First-principles data

[LDA] BaCuPS4 (space group I-4), neutral P vacancy, 28-atom cell (remark: doubtful: the moment doesn't fit the electron count, so bands are partly filled on this k-mesh): calculated widest gap near the Fermi level = 1.342 eV, calculated gap between filled and empty levels = 0.000 eV